Calculated properties

Task: estimate the DD-RSH-CAM result for Nb_Li in ferroelectric lithium metatantalate (remark: less sure for a partly filled d or f shell).
Answer: ε(4+/3+) − E_v 4.41 eV, E_c − ε(4+/3+) 2.13 eV, ε(3+/2+) − E_v 5.00 eV, E_c − ε(3+/2+) 1.54 eV, ε(0/2-) − E_v 5.68 eV and E_c − ε(0/2-) 0.86 eV

Task: estimate the HSE06 result for Mo_Al in luzonite Ga0.75Al0.25As (P-43m) (ordered alloy) (remark: less sure for a partly filled d or f shell).
Answer: ε(+/0) − E_v 0.89 eV, E_c − ε(+/0) 0.78 eV, ε(0/-) − E_v 1.35 eV and E_c − ε(0/-) 0.32 eV

Q: What does r²SCAN+rVV10 on r²SCAN geometries give for amorphous ZrO2 with one added Sn atom (mean over the most stable site of each cell) (remark: not checked against measurements; a learned potential made the glass)?
A: The ε(4+/2+) − E_v is 2.23 eV and the ε(2+/0) − E_v is 3.35 eV.

Task: estimate the r²SCAN with HSE06 band edges result for P_Zn in ordered Mg0.25Zn0.75Se (P-43m) (ordered alloy) (remark: an unsure finite-size correction; a charge may not be stable; the host's gap may be too narrow).
Answer: ε(3+/2+) − E_v 0.31 eV and E_c − ε(3+/2+) 2.33 eV

Task: estimate the HSE06 + a hydrogenic model with r²SCAN's band mass result for Si on As's site in Al8SbAs7 (F-43m) (an ordered alloy, on the 4b site with 4 Al neighbours at a mean 2.48 Å) (remark: not checked against measurements).
Answer: ε(0/-) − E_v 0.08 eV and E_c − ε(0/-) 1.58 eV

Task: estimate the DD-RSH-CAM + a hydrogenic model with r²SCAN's band mass result for I_Se in ordered Mg0.5Zn0.5Se (P-4m2) (ordered alloy) (remark: this method missed its lab check).
Answer: ε(+/0) − E_v 3.71 eV and E_c − ε(+/0) 0.04 eV

Task: estimate the HISS result for P_Ge–V_Si in zinc-blende Si0.5Ge0.5 (alloy with ordered site occupancy, spin-only moment 2 μ_B at charge state -1, 1 μ_B at charge state -2) (remark: the spin is unsure; this method missed its lab check).
Answer: ε(-/2-) − E_v 1.15 eV and E_c − ε(-/2-) 0.20 eV

Task: estimate the G0W0@r²SCAN + r²SCAN relaxation energies result for Ge_Se in ordered Mg0.125Zn0.875Se (F-43m) (ordered alloy, 16e Wyckoff site, 4-fold Zn coordination, average bond length 2.47 Å) (remark: may be too deep; the host's gap may be too narrow; not converged with the cell's size; not checked against measurements).
Answer: ε(2+/+) − E_v 0.75 eV

Q: What does HSE06 give for Al on Si's site next to interstitial F in alpha-quartz SiO2 (P3221) (net spin 0 μB at charge 0 and 1 μB at charge -1) (remark: the same atoms are lower as another defect)?
A: The ε(0/-) − E_v is 2.41 eV and the E_c − ε(0/-) is 5.41 eV.

Q: What does r²SCAN with HSE06 band edges give for Zn on Hf's site in HfZrO4 (P21) (an ordered alloy) (remark: the host's gap may be too narrow; the carriers probably lie mostly on the host's atoms)?
A: The ε(2+/0) − E_v is 0.96 eV and the E_c − ε(2+/0) is 4.74 eV.

Task: estimate the HSE06 result for F_O in bixbyite yttrium sesquioxide (overall spin moment 1 μB when the defect charge is 0, 0 μB when it is -1, metastable arrangement when it is 0) (remark: it has rearranged away from the named sites).
Answer: ε(0/-) − E_v 4.69 eV and E_c − ε(0/-) 0.97 eV

Q: What does DD-r²SCAN give for Ga_Al–S_N in w-aluminium nitride (ground-state structure at each charge state q) (remark: not checked against measurements)?
A: The ε(0/-) − E_v is 5.98 eV, the pressure coefficient of the (0/-1) transition level relative to the valence band maximum is 21 meV/GPa and the d(E_C − E_T)/dp, 0/-1 level is 22 meV/GPa.

Q: What does r2SCAN give for Pt_Al in α-aluminum(III) oxide (R-3c) (spin-polarized, total moment 0 μB at charge state +1 and 1 μB at charge state 0) (remark: this method missed its lab check)?
A: The ε(+/0) − E_v is 3.37 eV and the E_c − ε(+/0) is 3.78 eV.

Task: estimate the r²SCAN with HSE06 band edges result for Ti on Al's site in InAl3P4 (P-43m) (an ordered alloy) (remark: less sure for a partly filled d or f shell; the host's gap may be too narrow; this method missed its lab check).
Answer: ε(+/0) − E_v 1.15 eV, E_c − ε(+/0) 1.25 eV, ε(0/-) − E_v 2.07 eV and E_c − ε(0/-) 0.33 eV

Task: estimate the r2SCAN result for Y on C's site in C (Fd-3m) (net spin 1 μB at charge +2 and 0 μB at charge +1) (remark: may be a broken-symmetry spin state; the spin is unsure; one charge would lose its carrier to a band; this method missed its lab check).
Answer: ε(2+/+) − E_v -0.21 eV and E_c − ε(2+/+) 4.56 eV

Task: estimate the HSE06 result for Al on Sn's site in free-standing monolayer SnO (remark: such values missed their lab check).
Answer: ε(+/0) − E_v 2.61 eV, E_c − ε(+/0) 1.38 eV and position of the +1/0 defect transition level relative to E_vac -3.49 eV

Q: What does HSE06 give for As_Ge–V_Ge in diamond-cubic germanium (Fd-3m) (ground-state structure at each charge state q) (remark: the spin is unsure)?
A: The ε(-/2-) − E_v is 0.44 eV, the pressure coefficient of the (-1/-2) transition level relative to the valence band maximum is -3 meV/GPa and the d(E_C − E_T)/dp, -1/-2 level is 53 meV/GPa.

Task: estimate the HSE06 result for Si_i in ordered Mg0.75Cd0.25Te (P-43m) (ordered alloy) (remark: a lower state may be missing; spin-orbit coupling matters here, and is left out; a charge may not be stable; the host's gap may be too narrow; this method missed its lab check).
Answer: ε(2+/+) − E_v 1.27 eV, E_c − ε(2+/+) 1.48 eV, ε(+/0) − E_v 1.43 eV, E_c − ε(+/0) 1.32 eV, ε(0/-) − E_v 2.47 eV and E_c − ε(0/-) 0.29 eV

Task: estimate the r²SCAN with HSE06 band edges + a polaron self-interaction correction result for Li on Ga's site in GaAl3P4 (P-43m) (an ordered alloy) (remark: not converged with the cell's size; may be too deep).
Answer: ε(-/2-) − E_v 0.98 eV and E_c − ε(-/2-) 1.33 eV

Q: What does DD-RSH-CAM give for Cu_i in paratellurite (tellurium(IV) oxide) (remark: a lower state may be missing; less sure for a partly filled d or f shell; the carriers may be the host's own; a charge may not be stable; the host's gap may be too wide; this method missed its lab check)?
A: The ε(3+/2+) − E_v is 0.31 eV.

Task: estimate the HSE06 result for H adatom on a freestanding TiS3 monolayer (remark: depends on the cell's size; the same atoms are lower as another defect; such values missed their lab check).
Answer: ε(+/0) − E_v 0.64 eV, E_c − ε(+/0) 0.45 eV and position of the +1/0 defect transition level relative to E_vac -5.13 eV

Task: estimate the DD-r²SCAN result for Al on Si's site next to Al on Si's site in 3C-SiC (F-43m) (in its lowest form at each charge) (remark: the pair may not be bound; not checked against measurements).
Answer: ε(-/2-) − E_v 1.04 eV, pressure coefficient of the (-1/-2) transition level relative to the valence band maximum 3 meV/GPa and d(E_C − E_T)/dp, -1/-2 level -5 meV/GPa

Task: estimate the r²SCAN+rVV10 with HSE06 band edges result for Au_As in As2Se3 (diarsenic triselenide) (C2/m) (at the 4i position with 3 Se nearest neighbours at 2.47 Å on average) (remark: a lower state may be missing; spin-orbit coupling matters here, and is left out; less sure for a partly filled d or f shell; a charge may not be stable; this method missed its lab check).
Answer: ε(2+/0) − E_v 0.23 eV and E_c − ε(2+/0) 0.83 eV

Task: estimate the DD-r²SCAN result for Sr on Hf's site next to a vacancy of O in monoclinic HfO2 (P21/c) (on the O site with 3 Hf neighbours at a mean 2.08 Å, net spin 1 μB at charge -1 and 0 μB at charge -2).
Answer: ε(-/2-) − E_v 5.47 eV and E_c − ε(-/2-) 1.11 eV